{"formula": "cubic ZnSe (zinc(II) selenide)", "sg": "F-43m", "case": "30° Shockley partials, Burgers vector 1/6⟨112⟩, line along ⟨110⟩, glide plane (111), core structure: glide set, unreconstructed, dipole array with cores 19 Å apart", "xc": "r²SCAN", "remark": "not checked against measurements", "shortest Zn-Se bond (at the Zn core) [Å]": 2.36, "longest Zn-Se bond (at the Zn core) [Å]": 2.52}